Calculated properties

Formula	Case	Theory	Remark	net growth per cycle (GPC) of Ni at 100 °C [atoms/nm²]	net growth per cycle (GPC) of Si at 100 °C [atoms/nm²]
thermal ALD of NiSi on Ni/Si-terminated NiSi(010) (axes b < a < c) from Ni(CH2CHCH2)Cp, then SiCl4, then H2	doses: 10 Pa for 2 s then 100 Pa for 10 s then 100 Pa for 10 s, with 5 s purges	a mean-field microkinetic model on r²SCAN+rVV10//rev-vdW-DF2 (worse than guessing on published processes)	this model missed its lab check; growth from the precursor alone may be false; the precursor already loosens a ligand as it lands; the model has no sink for the precursor's carbon, so any that stays limits growth; saturation is unsure, as dense layers rebuild the surface; no growth of NiSi; that may be false, as this functional puts deposition too far uphill; not yet steady	0.051	0.00